Hf2ZrTiWN5 (Imm2) / r²SCAN+rVV10 (remark: doubtful: it includes the strain energy of another functional's geometry) / ΔE_f: -1.64 eV atom⁻¹
HfWTe8 (P422) / GGA-PBE / ΔE_f: -0.24 eV atom⁻¹
In4PAs2Sb (Pmm2) / MACE-MPA-0 (machine-learned potential) / ΔE_f: -0.20 eV atom⁻¹
zinc metasilicate (ZnSiO3) (C2/m) / r2SCAN meta-GGA (remark: doubtful: it includes the strain energy of another functional's geometry) / ΔE_f: -2.32 eV atom⁻¹ [experiment: ZnSiO3 (phase not stated): formation enthalpy = -1260 kJ/mol (298 K)]